[r2SCAN] Ba3MgRhO6 (space group R-3c): net spin moment = 0.1 Bohr magnetons per atom
[r²SCAN+U] Cr3BO6 (space group Pnma): net spin moment = 0.0 Bohr magnetons per atom
[r2SCAN] rhombohedral RhAg6F12 (space group R-3): net spin moment = 0.2 Bohr magnetons per atom
[r²SCAN+U] monoclinic RuNiCa2O6 (space group C2/m): net spin moment = 0.4 Bohr magnetons per atom
[r2SCAN] tetragonal RuCeSiH (space group P4/nmm): net spin moment = 0.0 Bohr magnetons per atom
[r²SCAN+U] Ca2FeReO6 (space group P21/c): net spin moment = 0.3 Bohr magnetons per atom [measured: saturation moment per atom = 0.22 μB (double perovskite, 4.2 K, at 5 T)]
[r²SCAN+U] rhombohedral ScFeF6 (space group R-3): net spin moment = 0.0 Bohr magnetons per atom
[r2SCAN] orthorhombic copper(II) carbodiimide (space group Cmcm): net spin moment = 0.0 Bohr magnetons per atom
[r2SCAN] GdPdSb2 (space group P4/nmm): net spin moment = 0.0 Bohr magnetons per atom
[r²SCAN+U] Ba3TiNb2O9 (space group P-3m1): net spin moment = 0.0 Bohr magnetons per atom
[r2SCAN] Ruddlesden-Popper Mo2Sr3O7 (space group I4/mmm): net spin moment = 0.0 Bohr magnetons per atom
[r²SCAN+U] rhombohedral barium nickel vanadate (space group R-3): net spin moment = 0.0 Bohr magnetons per atom